Calculated properties

PBEsol+SOC run on Y4Ga2N, (001) thin film, about 15 Å thick (on the ordered crystal's own axes) finished: E_vac − EF = 2.86 eV